First-principles data

compound  case  theory  remark  result
ring-opening of surface-bound cyclo[CCHCHCHCHCH] into CHCHCHCHCHC* on the aluminum/ruthenium-terminated (110) facet of RuAl  -  harmonic transition-state theory on optB88-vdW//rev-vdW-DF2  the same calculation in rev-vdW-DF2 missed its lab check on barriers  log10 of the forward rate constant in s⁻¹ at 200 °C 7.2; log10 of the forward rate constant in s⁻¹ at 300 °C 8.3; log10 of the forward rate constant in s⁻¹ at 400 °C 9.0; base-10 logarithm of the reverse reaction rate constant in s⁻¹ at 300 °C 7.5
SiO2-on-silicon system with (111) substrate orientation  Si atom (bonded to 4 Si at 2.38 to 2.48 Å; 1.4 Å from the defect's centre; 0.4 Å into the Si from the interface) at an O vacancy (charge 0; 1.0 Å into the amorphous SiO2 from the interface) in a stack  PBEsol ΔSCF on HSE06 geometries  atoms' shifts narrowly missed their lab check; one small model of the interface; the frozen core made Si's shifts 12% too large in test molecules  Si 2p BE shift vs. the same atom without the defect -0.59 eV; contribution of initial-state effects to the silicon 2p XPS shift compared with the same atom without the defect -0.34 eV; final-state contribution to the Si 2p core-level shift relative to the same atom without the defect -0.25 eV
gaseous FeCl  name: iron monochloride  binary-encounter-Bethe (BEB) theory on G0W0 levels//ωB97X-D3(BJ)  not checked against measurements; a ground state's spin is unsure  total cross section for ionization by electron impact at 10 eV 0.300 Å²; total cross section for ionization by electron impact at 12 eV 0.739 Å²; total cross section for ionization by electron impact at 15 eV 1.92 Å²; total cross section for ionization by electron impact at 20 eV 3.66 Å²; total cross section for ionization by electron impact at 30 eV 5.75 Å²; total cross section for ionization by electron impact at 50 eV 7.26 Å²
gallium mononitride (GaN)  Ge replacing Ga next to interstitial F, charge 0, Cs symmetry, local vibrational mode: the highest of 8 found about its light atoms, mostly of atoms other than the defect's F  PBEsol at r2SCAN's lattice  further local modes may be missing  harmonic wavenumber 783 cm^-1